Computed values

crystal; system; functional; remark; Cu 2p3/2 core-level binding energy relative to E_F (calibrated against one experimental peak) [eV]; Cu 2p3/2 binding energy shift relative to the substrate peak [eV]
Cu(111) (clean surface); "surface Cu atom (bonded to H and 9 Cu, and to Si of the adsorbate; level with the adsorbate-free surface's top heavy atom; one of 3 alike) beside intact adsorbed Si3H8, adsorbed at a surface density of 1.14 × 10¹⁴ per cm²"; RPBE ΔSCF on r²SCAN+rVV10 geometries; "its lab check passed, but had no case like this; partly dissociated, with a bond stretched by over 18%"; 933.24; 0.43